Calculated properties

Task: estimate the DFT-PBE result for the (11-20) In4NP3 surface (R3m) (8.1 Å thick film).
Answer: electron affinity (EA) 4.46 eV

Task: estimate the r2SCAN+D4 result for a 2D slab of SbBr3 (antimony tribromide) (R-3) (1 layer thick).
Answer: electron affinity (EA) 3.79 eV

Q: What does PBE+D3 give for the (11-20) CdInAlO4 surface (R3m) (8.4 Å thick film)?
A: The electron affinity (EA) is 4.65 eV.

Task: estimate the DFT-PBE result for a sheet of Pb3Br4Cl2.
Answer: electron affinity (EA) 4.27 eV

Task: estimate the HSE06@PBE result for a 2D slab of MgSn3O4 (Pmm2) (2-layer-thick film) (remark: doubtful).
Answer: electron affinity (EA) 3.56 eV

Q: What does DFT-PBE give for the (100) layered perovskite LiLaTiO4 surface (3.8 Å thick film)?
A: The electron affinity (EA) is 2.41 eV.

Q: What does RPBE give for the (11-20) surface of O3-NaScO2 (R-3m) (7.9 Å film)?
A: The electron affinity (EA) is 0.75 eV.

Q: What does DFT-PBEsol give for a 2D slab of MgSnGe4O6 (remark: doubtful)?
A: The electron affinity (EA) is 3.00 eV.

Task: estimate the DFT (LDA) result for the (100) BaCuTeF surface (P4/nmm) (6.5 Å thick film).
Answer: electron affinity (EA) 2.44 eV

Task: estimate the RPBE result for the (010) m-hafnia surface (7.7 Å thick film).
Answer: electron affinity (EA) 1.16 eV
Experiment gives HfO2 (phase not stated) an electron affinity of 2.5 eV.

Task: estimate the DFT-PBE result for a 2D slab of 2H-tungsten telluride (P63/mmc) (1 layer thick).
Answer: electron affinity (EA) 3.58 eV

Task: estimate the r2SCAN+D3(BJ) result for a 2D slab of SnSSe (Pm) (1 layer thick).
Answer: electron affinity (EA) 5.22 eV

Task: estimate the hybrid DFT (HSE06) result for a 2D slab of MoWSe4.
Answer: electron affinity (EA) 3.51 eV

Task: estimate the DFT (r2SCAN) result for the (11-20) surface of LiBiO3 (R-3c) (5.5 Å film).
Answer: electron affinity (EA) 6.64 eV

Task: estimate the hybrid DFT (HSE06) result for the (110) GeSiO4 surface (C2221) (10.2 Å thick film) (remark: doubtful: a label or description may not fit the structure that was computed).
Answer: electron affinity (EA) 4.03 eV

Q: What does rSCAN give for the (11-20) CdHgTe2 surface (R3m) (9.4 Å thick film)?
A: The electron affinity (EA) is 4.25 eV.

Task: estimate the HSE06@PBE result for the (111) cubic barium chloride surface (8.4 Å thick film).
Answer: electron affinity (EA) 1.47 eV

Q: What does DFT-PBEsol give for the (11-20) MgCdZn2S4 surface (R3m) (9.8 Å thick film)?
A: The electron affinity (EA) is 3.76 eV.

Q: What does HSE06@PBE give for the (001) scheelite hafnium germanate surface (5.3 Å thick film)?
A: The electron affinity (EA) is 3.66 eV.

Q: What does HSE06@PBE give for the (10-10) alpha-sodium disulfide surface (P-62m) (17.7 Å thick film)?
A: The electron affinity (EA) is 2.95 eV.

Task: estimate the PBE+D3 result for the (11-20) LiMgH3 surface (R3c) (7.4 Å thick film).
Answer: electron affinity (EA) 2.46 eV

Task: estimate the LAK result for the (110) surface of NbP (I41md) (5.9 Å film).
Answer: electron affinity (EA) 3.78 eV

Q: What does vdW-DF give for a 2D slab of SnPtS2Se2 (P2/m) (2-layer-thick film)?
A: The electron affinity (EA) is 4.85 eV.

Q: What does DFT-PBE give for the (11-20) surface of Ga2NP (R3m) (5.3 Å film)?
A: The electron affinity (EA) is 4.53 eV.

Task: estimate the DFT-PBE result for the (100) InGaSb2 surface (Pmn21) (4.5 Å thick film).
Answer: electron affinity (EA) 3.79 eV

Q: What does DFT (LDA) give for the (11-20) CdZnTe2 surface (P3m1) (6.6 Å thick film)?
A: The electron affinity (EA) is 3.89 eV.

Q: What does DFT (r2SCAN) give for the (11-20) MgZnO2 surface (P3m1) (9.8 Å thick film)?
A: The electron affinity (EA) is 3.36 eV.

Q: What does DFT-PBEsol give for a sheet of CdTeMoO6 (P-421m) (1 layer)?
A: The electron affinity (EA) is 4.93 eV.

Q: What does r2SCAN+D3(BJ) give for a 2D slab of 2H-tin(IV) sulfide (4-layer-thick film)?
A: The electron affinity (EA) is 5.21 eV.
As measured, SnS2 (P-3m1) has an electron affinity of 4.24 eV.

Q: What does PBE+D3(BJ) give for a 2D slab of ZrSeTe (R3m) (3-layer-thick film) (remark: doubtful)?
A: The electron affinity (EA) is 5.23 eV.

Task: estimate the r2SCAN+rVV10 result for a sheet of BN (P-6m2) (3 layers).
Answer: electron affinity (EA) 1.05 eV
Experimentally, BN (cubic, F-43m) has an electron affinity of -0.3 eV.

Q: What does DFT-PBEsol give for a (11-20) slab of LiInTe2 (lithium indium telluride) (P3m1) (6.8 Å thick film)?
A: The electron affinity (EA) is 4.19 eV.